{"formula": "Ta2N", "sg": "P-3m1", "case": "free-standing 0.71 nm thick (10-10) film, 8 atomic layers, both faces Ta-terminated and cut 0.89 Å above the next Ta layer, 300 K, current along [1-210]", "xc": "RPBE on rescaled r²SCAN geometries", "remark": "not checked against measurements; functionals differ widely on its moments", "ballistic-limit G/W (chemical potential shift Δμ = -0.2 eV) [G₀/nm]": 8.54, "ballistic-limit G/W (chemical potential shift Δμ = -0.1 eV) [G₀/nm]": 8.92, "ballistic-limit G/W (chemical potential shift Δμ = +0.1 eV) [G₀/nm]": 6.18, "ballistic-limit G/W (chemical potential shift Δμ = +0.2 eV) [G₀/nm]": 6.31}
{"formula": "cubic ScAl₂", "sg": "Fd-3m, #227", "case": "freestanding 1.96-nm-thick (111)-oriented thin film, [10-1] transport at 300 K, 17 atomic layers, two Al-terminated surfaces with an as-cut outer Al–Sc interlayer distance of 1.64 Å", "xc": "DFT-r2SCAN", "remark": "not checked against measurements", "ballistic-limit G/W (chemical potential shift Δμ = -0.2 eV) [G₀/nm]": 13.2, "ballistic-limit G/W (chemical potential shift Δμ = -0.1 eV) [G₀/nm]": 12.2, "ballistic-limit G/W (chemical potential shift Δμ = +0.1 eV) [G₀/nm]": 9.14, "ballistic-limit G/W (chemical potential shift Δμ = +0.2 eV) [G₀/nm]": 9.35}
{"formula": "tetragonal NbAs", "sg": "I4₁md, #109", "case": "freestanding 0.68-nm-thick (112)-oriented thin film, 6-atomic-layer slab with inequivalent surfaces, ordered Cl overlayer adsorbed on the Nb-terminated top at a coverage of 3.2 atoms nm⁻², current in the [11-1] direction at 300 K", "xc": "DFT-r2SCAN", "remark": "not checked against measurements; magnetic here, unlike the bulk, perhaps spuriously; functionals differ widely on its moments; very sensitive to the Fermi level", "ballistic conductance divided by width (G_b/W) [G₀/nm]": 0.512, "ballistic electrical conductance divided by cross-section area [×10¹⁵ S/m²]": 0.0584, "ballistic conductance per unit area relative to bulk": 1.97, "bulk-normalized conductivity (CRTA, same τ as bulk)": 0.972, "ratio of majority-spin to total ballistic conductance [%]": 80}
{"formula": "cubic Al₂Pt", "sg": "Fm-3m, #225", "case": "freestanding 1.46-nm-thick (110)-oriented thin film, 7 atomic layers thick, [001] transport direction, T = 300 K", "xc": "PBEsol on rescaled r²SCAN geometries", "remark": "not checked against measurements", "ballistic conductance divided by width (G_b/W) [G₀/nm]": 13.1, "ballistic electrical conductance divided by cross-section area [×10¹⁵ S/m²]": 0.693, "ballistic conductance per unit area relative to bulk": 0.752, "bulk-normalized conductivity (CRTA, same τ as bulk)": 0.538}
{"formula": "cubic OsSi", "sg": "Pm-3m, #221", "case": "freestanding 0.42-nm-thick (111)-oriented thin film, 5 atomic layers thick, Si-terminated top and bottom, current in the [10-1] direction at 300 K", "xc": "PBEsol + non-self-consistent spin-orbit coupling on rescaled r²SCAN geometries", "remark": "not checked against measurements", "ballistic-limit G/W (chemical potential shift Δμ = -0.2 eV) [G₀/nm]": 3.15, "ballistic-limit G/W (chemical potential shift Δμ = -0.1 eV) [G₀/nm]": 3.85, "ballistic-limit G/W (chemical potential shift Δμ = +0.1 eV) [G₀/nm]": 3.96, "ballistic-limit G/W (chemical potential shift Δμ = +0.2 eV) [G₀/nm]": 3.38}
{"formula": "cubic AlOs", "sg": "Pm-3m, #221", "case": "freestanding 0.21-nm-thick (110)-oriented thin film, 1 monolayer, 300 K, transport along [001]", "xc": "DFT-r2SCAN", "remark": "not checked against measurements; the relaxation wasn't fully converged; magnetic here, unlike the bulk, perhaps spuriously", "ballistic conductance divided by width (G_b/W) [G₀/nm]": 3.25, "ballistic electrical conductance divided by cross-section area [×10¹⁵ S/m²]": 1.19, "ballistic conductance per unit area relative to bulk": 0.943, "bulk-normalized conductivity (CRTA, same τ as bulk)": 0.739, "ratio of majority-spin to total ballistic conductance [%]": 36}
{"formula": "orthorhombic IrSi", "sg": "Pnma, #62", "case": "freestanding 1.26-nm-thick (001)-oriented thin film, [100] transport at 300 K, 16 atomic layers, two Si-terminated surfaces with an as-cut outer Si–Ir interlayer distance of 0.89 Å", "xc": "DFT-r2SCAN", "remark": "not checked against measurements", "ballistic conductance divided by width (G_b/W) [G₀/nm]": 2.82, "ballistic electrical conductance divided by cross-section area [×10¹⁵ S/m²]": 0.174, "ballistic conductance per unit area relative to bulk": 0.923, "bulk-normalized conductivity (CRTA, same τ as bulk)": 0.666}
{"formula": "orthorhombic ZrSi₂", "sg": "Cmcm, #63", "case": "freestanding 3.96-nm-thick (010)-oriented thin film, [100] transport at 300 K, 26 atomic layers, two Si-terminated surfaces with an as-cut outer Si–Zr interlayer distance of 2.14 Å", "xc": "PBEsol + non-self-consistent spin-orbit coupling on rescaled r²SCAN geometries", "remark": "not checked against measurements", "ballistic-limit G/W (chemical potential shift Δμ = -0.2 eV) [G₀/nm]": 17.1, "ballistic-limit G/W (chemical potential shift Δμ = -0.1 eV) [G₀/nm]": 16.6, "ballistic-limit G/W (chemical potential shift Δμ = +0.1 eV) [G₀/nm]": 17.8, "ballistic-limit G/W (chemical potential shift Δμ = +0.2 eV) [G₀/nm]": 19.4}